Computed values

According to DFT-r2SCAN, yttrium substituting for magnesium in cubic ordered Mg<sub>0.25</sub>Zn<sub>0.75</sub>Se (P-43m, #215) (ordered alloy) has a Bader charge of the Y atom in charge state +1 of 1.95 e.

At the DFT-r2SCAN level, yttrium substituting for zinc in orthorhombic ordered Mg<sub>0.5</sub>Zn<sub>0.5</sub>O (Pmc2<sub>1</sub>, #26) (ordered alloy) shows a Bader charge of the Y atom in charge state +1 of 2.15 e.

At the r²SCAN+rVV10 level, a top Y atom (originally bonded to 5 O) carrying 3 Cl and 1 en (the surface has 3 H on its O atoms; en = ethylenediamine) on adsorbate-free Y<sub>2</sub>O<sub>3</sub>(111) (bixbyite) (1.94 nm^2 surface supercell) (remark: a state may be metastable) shows a QTAIM charge of the Y atom of 2.20 e, a sum of the Bader charges of the ligands of -2.37 e, an outward displacement of the Y atom of 0.98 angstrom, a shortest surface bond of the Y atom of 2.18 angstrom and a number of surface atoms still bonded to the Y atom of 3.